First-principles data

At the DD-PBE0 level, O interstitial in amorphous InGaZnO<sub>4</sub> (at a site where it rests at charge 0 as a peroxide ion, with O bonded to In at 2.24 Å, In at 2.25 Å, In at 2.30 Å, and O bonded to Ga at 2.09 Å, Ga at 2.32 Å) (remark: a learned potential made the glass; not checked against measurements, and a related check on crystals missed; a single hole may be bound too weakly; one site in one model) shows a (0/1-) defect level below the bottom of the conduction band of 1.39 eV, a (1-/2-) defect level below the bottom of the conduction band of 1.57 eV, a (0/1-) defect level above the top of the valence band of 1.91 eV and a (1-/2-) defect level above the top of the valence band of 1.73 eV.